Computed values

| formula | system | functional | remark | result |
|---|---|---|---|---|
| W-substituted BaTiO3 perovskite (1 W replacing Ti, 1 Ba vacancy, 8-f.u. cell) | lowest-energy configuration found, relaxed to zero stress, space group R3m | PBEsol | not checked against measurements | calculated band gap 1.9 eV |
| amorphous SiO2 with 4.1 OH per nm² | band of the O-H stretch of hydrogen-bonded OH bonded to Si (the highest in wavenumber of 3 such; one mode per cell) at the reacting site before the step O-H* + (O)2Hf(NEtMe)2* → (O)3Hf(NEtMe)* + HNEtMe (earlier: Hf(NEtMe)4 binds at O-H and loses NEtMe as HNEtMe, then the grafted group loses NEtMe as HNEtMe to another O-H), 1.5 nm² cell | r²SCAN+rVV10 | such values missed their lab check in r2SCAN+rVV10; one small patch, and a learned potential made the glass; rough for a hydrogen-bonded group | anharmonicity-corrected wavenumber (Morse model) 3424 cm⁻¹ |